Calculated properties

r2SCAN gives an O atom (neighbours Ga at 1.89 Å (which has 4 O), In at 2.07 Å (5 O), In at 2.26 Å (4 O); 3.91 Å from the defect) at an O vacancy holding one H (charge 0; as H on metal; the missing O was bonded to 2 In and 2 Zn; nearest metals In at 2.1 Å, Zn at 2.4 Å, In at 2.4 Å, Zn at 2.6 Å and Ga at 4.1 Å) in amorphous InGaZnO4 with a low mass density of 5.24 g cm⁻³ (remark: a learned potential made the glass; this form is never the stable one in HSE06) a site-projected s spin magnetisation (PAW sphere) of 0.007 electrons and a spin-up minus spin-down p occupancy of the atom's PAW sphere of 0.058 electrons.